Simulation summary

Compound & System & Theory & Remark & d$_{min}$(Cl_ads-Zn_surf) [Å] & d$_{min}$(H_ads-O_surf) [Å] \\
\hline
HCl adsorbed on fluorinated wurtzite ZnO(0001), with 5.6 bridging F per nm² & coverage 0.92 per nm², reacted: split into Cl (on Zn) and H (on O), 1 Cl-H bond opened & r2SCAN+rVV10 & the slab has an unscreened polarization field & 2.33 & 0.97 \\